{"formula": "VN(001) (rock salt structure) covered by Sn(100)", "xc": "r2SCAN+rVV10", "work of separation [J/m²]": 1.14, "work of adhesion (at most twice the metal's surface energy) [J/m²]": 1.14, "contact angle [degrees]": 22.1, "spacing [Å]": 2.75}
{"formula": "cubic AlSb(100) on a tetragonal ZnAl2Te4(100) substrate", "xc": "r2SCAN+rVV10", "work of separation [J/m²]": 1.22, "shortest distance across [Å]": 2.54, "interface dipole [eV]": -0.525}
{"formula": "TeO2(100) (paratellurite structure) covered by Cu(111)", "xc": "r2SCAN+rVV10", "remark": "this method failed a lab check: a work of adhesion's change between two substrates", "work of separation [J/m²]": 0.610, "work of adhesion (at most twice the metal's surface energy) [J/m²]": 0.606, "contact angle [degrees]": 132}
{"formula": "TiN(110) (rock salt structure) covered by RuAl(110)", "xc": "r2SCAN+rVV10", "work of separation [J/m²]": 3.64, "work of adhesion (at most twice the metal's surface energy) [J/m²]": 3.64, "contact angle [degrees]": 69.8, "spacing [Å]": 2.15}
{"formula": "cubic BeSe(110) on a TiO2(110) [P4_2/mnm] substrate", "xc": "r2SCAN+rVV10", "work of separation [J/m²]": 0.205, "shortest distance across [Å]": 1.52, "interface dipole [eV]": -0.423}
{"formula": "rhombohedral Ba2NF(10-14) on a tetragonal BiOCl(001) substrate", "xc": "r2SCAN+rVV10", "work of separation [J/m²]": 0.599, "shortest distance across [Å]": 3.33, "interface dipole [eV]": -1.89}
{"formula": "bilayer CrTe2", "xc": "r2SCAN+rVV10", "remark": "this method failed a lab check: work of separation", "work of separation [J/m²]": 0.509}
{"formula": "tetragonal In(101) on a cubic YRh2(111) substrate, coincidence cell 3", "xc": "r2SCAN+rVV10", "work of separation [J/m²]": 2.95, "shortest distance across [Å]": 2.60, "contact potential [eV]": 0.629}
{"formula": "rhombohedral CaSnF6(01-12) on a TiO2(101) [I4_1/amd] substrate", "xc": "r2SCAN+rVV10", "work of separation [J/m²]": 0.707, "shortest distance across [Å]": 2.14, "interface dipole [eV]": 0.630}
{"formula": "orthorhombic Ru4Si3(001) on a monoclinic Sr2B2O5(001) substrate", "xc": "r2SCAN+rVV10", "remark": "this method failed a lab check: work of separation", "work of separation [J/m²]": 1.43}
{"formula": "monoclinic ZrO2(111) on a tetragonal Rb2HgO2(001) substrate", "xc": "r2SCAN+rVV10", "work of separation [J/m²]": 0.267, "shortest distance across [Å]": 2.84, "interface dipole [eV]": 0.554}
{"formula": "P42/nmc HfO2(001) on Fm-3m HgF2(100)", "xc": "r2SCAN+rVV10", "work of separation [J/m²]": 1.99, "shortest distance across [Å]": 2.10, "interface dipole [eV]": 0.124}
{"formula": "cubic BaZrO3(100) on a cubic GeTe(100) substrate, coincidence cell 3", "xc": "r2SCAN+rVV10", "work of separation [J/m²]": 0.653, "shortest distance across [Å]": 1.81, "interface dipole [eV]": -1.99}
{"formula": "cubic Na2S(110) on a cubic Mg2GeO4(110) substrate", "xc": "r2SCAN+rVV10", "work of separation [J/m²]": 1.29, "shortest distance across [Å]": 2.18, "interface dipole [eV]": -0.668}
{"formula": "cubic GaN(110) on a cubic InSb(110) substrate", "xc": "r2SCAN+rVV10", "work of separation [J/m²]": 1.00, "shortest distance across [Å]": 2.26, "interface dipole [eV]": 0.246}
{"formula": "P63/m Nb3Te4(10-10) on Pm-3m ScRh3(100)", "xc": "r2SCAN+rVV10", "work of separation [J/m²]": 2.47, "shortest distance across [Å]": 2.38, "contact potential [eV]": -1.24}
{"formula": "I-42d MgGeP2(100) on P63/mmc K3Sb(10-10), fit 2", "xc": "r2SCAN+rVV10", "work of separation [J/m²]": 0.898, "shortest distance across [Å]": 2.65, "interface dipole [eV]": 2.64}
{"formula": "R-3m CaCN2(01-12) on Fd-3m Si(110), fit 2", "xc": "r2SCAN+rVV10", "work of separation [J/m²]": 1.11, "shortest distance across [Å]": 2.00, "interface dipole [eV]": -3.16}
{"formula": "tetragonal Cu2CdGeTe4(001) on a cubic MgO(100) substrate, coincidence cell 2", "xc": "r2SCAN+rVV10", "work of separation [J/m²]": 0.543, "shortest distance across [Å]": 2.05, "interface dipole [eV]": 1.25}
{"formula": "cubic LuS(100) on a tetragonal ZnGa2S4(100) substrate", "xc": "r2SCAN+rVV10", "remark": "this method failed a lab check: work of separation", "work of separation [J/m²]": 1.23}
{"formula": "tetragonal BaO2(001) on a cubic GaN(110) substrate", "xc": "r2SCAN+rVV10", "work of separation [J/m²]": 0.690, "shortest distance across [Å]": 1.94, "interface dipole [eV]": -1.79}
{"formula": "monoclinic Ta2Se3(10-1) on a cubic Cu(110) substrate", "xc": "r2SCAN+rVV10", "work of separation [J/m²]": 1.27, "shortest distance across [Å]": 2.37, "contact potential [eV]": -0.00253}
{"formula": "P63/mmc Mg(0001) on R-3c AlF3(0001)", "xc": "r2SCAN+rVV10", "remark": "this method failed a lab check: work of separation", "work of separation [J/m²]": 0.839}
{"formula": "cubic Cu(100) on a cubic LaN(100) substrate", "xc": "r2SCAN+rVV10", "remark": "this method failed a lab check: work of separation", "work of separation [J/m²]": 1.59}